MoNb2O8 (space group Cmm2, #35), at 2.5 GPa | r²SCAN | calculated energy gap 1.62 eV
CF4 phase II, at 4 GPa | CAM-B3LYP | calculated energy gap 15.80 eV
Pt3Al (space group Cmmm) | optB88-vdW | calculated energy gap 0.00 eV
Mo2Nb2S5Se3 (space group P3m1, #156), at 3 GPa | HSE06+D3(BJ) | calculated energy gap 0.00 eV